First-principles data

Crystal; Case; Functional; Remark; Result
h-BN-like GaN with 25% Y substitution on the cation sublattice, layers constrained to be planar; stress-free, Ga₃₆Y₁₂N₄₈ SQS supercell, one configuration; HSE06 on r²SCAN+rVV10 geometries; this method missed its lab check; theoretical bandgap (counting any defect levels) 2.2 eV
H2S adsorbed on Si(111), with one CH3 on each top Si atom; coverage 0.87 per nm², intact; r²SCAN+rVV10; -; "Q_Bader(adsorbate), net 0.00 e; vacuum level shift upon adsorption -0.02 eV"
phosphorus-doped oxide (PSG) with 1 P per 8 Si (Si₃₂P₄O₇₄ cell); reaction P-O + HF → P-F + H-O of one molecule with one P-O bond, one representative bond, r = 1.56 Å, attacked atom P (neighbors O ×4), leaving atom O (neighbors P ×1, Si ×1, bond angle 143°); r²SCAN+rVV10; "this method missed its lab check on reaction energies; the glass is a bond-switching model"; reaction energy relative to the gas-phase molecule and the pristine glass (negative = exothermic) -0.22 eV
hydrogen interstitial (H_i) in a-In-Ga-Zn-O with In:Ga:Zn = 1:3:2; realization no. 5 of the 168-atom cell; HSE06 (relaxed in HSE06); "a learned potential made the glass; not checked against measurements; the RPA puts such levels lower in energy"; "level depth EC − ε(+1/-1) with each charge at its own most stable site (charge -1 limited to the hydride form) -0.69 eV; trap depth below EC of the (+1/-1) level, with the energetically preferred site taken for each charge -0.53 eV"